Computed values

According to LDA, monoclinic Cu2Te3Zr (001) in C2/m, no. 12 (14.3 Å thick film) (remark: doubtful: it includes the strain energy of another functional's geometry) has a specific surface energy of 0.42 J/m2. At the r2SCAN level, trigonal Cu5In4Ni3 (10-10) in P-3m1, no. 164 (3.7 Å thick film) shows a specific surface energy of 1.23 J/m2. According to r2SCAN, hydrogen on the oxygen site in rhombohedral Ca2O6SrTe in R-3, no. 148 (1 out of 18) has a net μ_spin per cell of 1 μB and a largest local magnetic moment (spin contribution) of 0.139 μB. At the PBEsol level, rhombohedral AgCuInPd2 (11-20) in R3m, no. 160 (4.3 Å thick film) shows a specific surface energy of 1.24 J/m2. At the MGGAC level, orthorhombic Ca2MgPt2 (100) in Immm, no. 71 (8.6 Å thick film) shows a work function of 3.26 eV. According to PBEsol, the neutral palladium vacancy (site 2 of 5) in tetragonal MgPd12Sc3 in P4/mmm, no. 123 (supercell of 32 atoms) has a mean density of states in a window of roughly ±0.4 eV centred on E_F of 0.737 states/eV per atom. At the r2SCAN+SOC level, monoclinic Cu2PtRuZn in C2, no. 5 (remark: doubtful: it includes the strain energy of another functional's geometry) shows an enthalpy of formation of 0.01 eV per atom. According to PBEsol, P substituting for B (site 2 of 3) in Mg2Al3B10 in P6/mmm (10% P) has a mean density of states in a window of roughly ±0.4 eV centred on E_F of 0.128 states/eV per atom.